DFT results

SCAN gives LaAgHf2O6 (P4/mmm, no. 123) a calculated smallest direct gap of 2.183 eV.
HSE06@PBE predicts that Li2PtF6 (P4_2/mnm, no. 136) has a calculated smallest direct gap of 4.757 eV.
DFT (PBE) gives a sheet of BiSb3Se6 a mean distance to the nearest neighbour of 2.652 Å, a lattice constant a of 4.026 Å and a mean distance from the Se site to its first shell of neighbours of 2.722 Å.
MACE-MPA-0 (machine-learned potential) predicts that SnGe2O6 (C2) (remark: without LO-TO splitting) has a top optical phonon of 803 cm-1.
LAK gives WSnSe4 (P-6m2) a density of states within about 0.2 eV of the Fermi level of 0.215 states/eV per atom.
CHGNet 0.3.0 (machine-learned potential) predicts that GaAlAsSb (P3m1, no. 156) (1.5 GPa) (remark: without LO-TO splitting) has a top optical phonon of 229 cm-1.
r²SCAN0 gives RuAl2 (Fddd) (-1% uniaxial strain along [100]) a calculated smallest direct gap of 2.568 eV.
GFN1-xTB (tight binding) predicts that Si2CGe (I-42d) (+1% biaxial strain in the (001) plane) has an energy relative to the unstrained cell of 1.786 meV/atom and a mean in-plane stress, positive in tension of 1.757 GPa.
r2SCAN meta-GGA predicts that W3Ru2Si10 (C2/m) has a density of states within about 0.4 eV of the Fermi level of 0.171 states/eV per atom.
GFN1-xTB (tight binding) predicts that AlB3P4 (P-43m) (+3% uniaxial strain along [111]) has a hole mass (harmonic mean over directions) of 0.155 m_e, an energy relative to the unstrained cell of 8.222 meV/atom and a uniaxial stress, positive in tension of 6.028 GPa.
DFT (PBEsol) gives ordered ZnSe0.5S0.5 (P3m1, no. 156) (12% unlike-species pairs, P3m1 ordering) a density of 4.825 g/cm³, a mean distance to the nearest neighbour of 2.365 Å, a lattice constant a of 3.885 Å and a lattice constant c of 25.47 Å.
DFT (PBE) gives Dy2CdFe2Sn3 (Cmcm, no. 63) an energy of formation of -0.24 eV/atom.
PBE+D3(BJ) predicts that Cu2Ga2SSe3 (P3m1, no. 156) has an energy of formation of -0.19 eV/atom.
DFT (PBEsol) gives Au3In4Sn2 (P3m1, no. 156) a volume of 23.8 Å³/atom.
r2SCAN meta-GGA predicts that SnP3 (R-3m, no. 166) has an energy of formation of -0.02 eV/atom.
GFN1-xTB (tight binding) gives WMoS4 (R3m) (-1.5% uniaxial strain along [1-100]) (remark: doubtful: it relaxed to a cell whose proportions differ from the given one's by over 8%) a volume of 17.0 Å³/atom.